{"formula": "CTiZr", "sg": "P3m1", "xc": "PBEsol", "volume [Å³ per atom]": 14.9}
{"formula": "Cd3Zn3Te5Se", "sg": "Cm", "xc": "LDA", "volume [Å³ per atom]": 28.7}
{"formula": "Zr3CuZn2", "sg": "P4/mmm", "xc": "LDA", "volume [Å³ per atom]": 16.8}
{"formula": "NiPSr", "sg": "P-6m2", "xc": "r2SCAN", "volume [Å³ per atom]": 19.8}
{"formula": "Ag3AuCa4Sb4", "sg": "Imm2", "xc": "PBEsol", "volume [Å³ per atom]": 24.7}
{"formula": "Na4Ni5Pd", "sg": "Cm", "xc": "PBEsol", "volume [Å³ per atom]": 17.3}
{"formula": "Cu2Mg3Rh", "sg": "P-3m1", "xc": "rSCAN", "volume [Å³ per atom]": 15.1}
{"formula": "Cl6InLi2Na", "sg": "R3", "xc": "r2SCAN", "volume [Å³ per atom]": 22.1}
{"formula": "Al5Ru3", "sg": "P2/m", "xc": "r2SCAN", "volume [Å³ per atom]": 15.4}
{"formula": "Re4S4Te3Se", "sg": "R3m", "case": "+1% biaxial strain in the (0001) plane", "xc": "rMS-RPBEl", "volume [Å³ per atom]": 21.3}
{"formula": "LiCuIn2Te4", "sg": "I-4", "xc": "HISS", "volume [Å³ per atom]": 31.3}
{"formula": "BaClF5Si", "sg": "I4mm", "xc": "LDA", "volume [Å³ per atom]": 20.5}
{"formula": "ordered PtAl0.5Ga0.5Ge", "sg": "P-4m2", "xc": "AM05", "volume [Å³ per atom]": 17.4}
{"formula": "MgZnPbSnS4", "sg": "P2/m", "case": "+2.4% uniaxial strain along [010]", "xc": "CHGNet 0.3.0 (machine-learned potential)", "volume [Å³ per atom]": 21.4}
{"formula": "ordered Ga0.5Al0.5As0.5Sb0.5", "sg": "P3m1", "case": "-2.4% biaxial strain in the (0001) plane", "xc": "r2SCAN", "volume [Å³ per atom]": 24.8}
{"formula": "Fe3NiTi8", "sg": "P422", "xc": "PBEsol", "volume [Å³ per atom]": 14.5}